- Sc-Mg-Zr-Ru compound ScMgZrRu (P4mm): r²SCAN net moment 0.0 μB per atom